Simulation summary

SrLaAsTe (R3m), mobile electrons by HSE06+SOC → Seebeck coefficient (1e+18 cm⁻³ doping, 900 K) -624 μV K⁻¹, Seebeck coefficient (1e+19 cm⁻³ doping, 900 K) -431 μV K⁻¹, Seebeck coefficient (1e+20 cm⁻³ doping, 900 K) -238 μV K⁻¹, Seebeck coefficient (1e+21 cm⁻³ doping, 900 K) -83 μV K⁻¹
CaPdP2O7 (Imma), at 300 K by r2SCAN meta-GGA → κ_lat (a axis) 4.2 W/m-K, lattice thermal conductivity κ_l in the b direction 3.2 W/m-K, c-axis lattice thermal conductivity 3.9 W/m-K
Ni2TaGa (Fm-3m) by r2SCAN meta-GGA → vibrational Helmholtz free energy at 50 K 27 meV per atom, vibrational Helmholtz free energy at 100 K 22 meV per atom, vibrational Helmholtz free energy at 200 K 1 meV per atom, vibrational Helmholtz free energy at 298 K -31 meV per atom, vibrational Helmholtz free energy at 600 K -174 meV per atom, vibrational Helmholtz free energy at 1000 K -423 meV per atom
Mn2AlSi (I4/mmm) by r2SCAN meta-GGA → rms thermal displacement of Mn atoms parallel to c at 298 K 0.076 Å, r.m.s. amplitude of thermal vibration of Mn transverse to the c-axis at T = 298 K 0.068 Å, rms thermal displacement of Al atoms parallel to c at 298 K 0.069 Å, r.m.s. amplitude of thermal vibration of Al transverse to the c-axis at T = 298 K 0.072 Å, rms thermal displacement of Si atoms parallel to c at 298 K 0.076 Å, r.m.s. amplitude of thermal vibration of Si transverse to the c-axis at T = 298 K 0.068 Å
CuMg(SO4)2 (P2_1/c) by r2SCAN meta-GGA → Cu root mean square displacement (1D RMSD) at 298 K 0.095 Å, Mg root mean square displacement (1D RMSD) at 298 K 0.083 Å, S root mean square displacement (1D RMSD) at 298 K 0.073 Å, O root mean square displacement (1D RMSD) at 298 K 0.098 Å
strontium zinc oxide (Pnma) by r2SCAN meta-GGA (remark: without LO-TO splitting) → highest phonon wavenumber at q = 0 (without LO–TO splitting) 652 cm⁻¹
MgP6N12H4 (Cmce) by r2SCAN meta-GGA → cell volume per atom 9.5 Å3/atom
C7H4N3OTl (P-1) by r2SCAN+SOC (remark: The holes are so heavy that they may hop rather than move in bands, which the calculation assumes) → intrinsic thermopower at 900 K with a scattering rate proportional to the density of states -706 μV K⁻¹
Gd7YO12 (I212121), at 600 K by r2SCAN meta-GGA → third-order force as a percentage of the second-order force for classical thermal displacements 21, % of heat-carrying phonon scattering from 4ph processes 5, coherences' conductivity κ_C as a percentage of total lattice thermal conductivity 16
BiMg2ZrO6 (R3) by r2SCAN meta-GGA → Bi root mean square displacement (1D RMSD) at 0 K 0.028 Å, Mg root mean square displacement (1D RMSD) at 0 K 0.050 Å, Zr root mean square displacement (1D RMSD) at 0 K 0.033 Å, O root mean square displacement (1D RMSD) at 0 K 0.056 Å
Ag2FeAlO4 (P-3m1) by r2SCAN+U → vibrational Helmholtz free energy at 50 K 64 meV per atom, vibrational Helmholtz free energy at 100 K 62 meV per atom, vibrational Helmholtz free energy at 200 K 52 meV per atom, vibrational Helmholtz free energy at 298 K 35 meV per atom, vibrational Helmholtz free energy at 600 K -55 meV per atom, vibrational Helmholtz free energy at 1000 K -229 meV per atom
InO (I4/mmm), electrons by r2SCAN+SOC → Seebeck coefficient (1e+18 cm⁻³ doping, 300 K) -273 μV K⁻¹, Seebeck coefficient (1e+19 cm⁻³ doping, 300 K) -106 μV K⁻¹, Seebeck coefficient (1e+20 cm⁻³ doping, 300 K) -28 μV K⁻¹